r2SCAN+rVV10 shifted to the HSE06 gap run on Rb2MnS3 (Cmce) finished: theoretical E_onset − Eg = 0.18 eV, lowest photon energy with direct absorption coefficient α_dir ≥ 10 μm⁻¹ = 1.42 eV, direct contribution to the absorption coefficient at 589 nm = 34 per μm, limiting efficiency of a 0.5-micrometre-thick solar cell based on the direct absorption spectrum = 21.6 %